Calculations on BaHfWO6 (Cmmm) with r²SCAN yield a total magnetic moment per atom of 0.00 μB/atom. With r²SCAN, we obtain for Ac2MoO6 (I41/acd) a formation energy of -3.17 eV atom⁻¹. Calculations on MgMn2F6 (P42/mnm) (start: HSE06) with spin-polarised G0W0@HSE06 yield an E(lowest unoccupied d) − E_CBM (G₀W₀/HSE06) of 2.35 eV. With r2SCAN+rVV10, we obtain for ZnGa2Te4 (Pc) a calculated E_gap of 1.44 eV. Measurements on ZnGa2Te4 (defect chalcopyrite, I-4) find a band gap of 1.35 eV (298 K). Calculations on Ca2Ag2SiO5 (C2) with r²SCAN yield a crystal density of 4.35 g/cm^3, a signed distance to the hull of all other phases (positive above) of 53 meV per atom and a cohesive energy of 5.20 eV atom⁻¹. Calculations on FeSbO3 (Pnma) with r2SCAN+U yield a total magnetic moment per atom of 0.00 μB/atom. Calculations on VO2(M1) (P21/c) with r2SCAN+U yield a modulus of rigidity of 100 GPa and a Young modulus of 257 GPa. With HSE06 fit to orders, we obtain for FeMoF6 (Imma) (transition: either) a MFA critical temperature from a fit to magnetic orderings calculated with HSE06 of 194 K and a HSE06 Weiss constant from a fit to ordered spin states of -363 K. With r²SCAN, we obtain for Mg2MnNi3 (R-3m) a formation energy of -0.17 eV atom⁻¹. Calculations on NiSnO3 (R-3) with r2SCANh yield a calculated E_gap of 3.14 eV. With r²SCAN, we obtain for Ba4SnC3 (P21/m) a crystal density of 4.83 g/cm^3, a signed distance to the hull of all other phases (positive above) of 38 meV per atom and a cohesive energy of 4.62 eV atom⁻¹. Calculations on HfZr2O6 (Pbca) with r²SCAN yield a volume per atom of 11.7 Å³ per atom.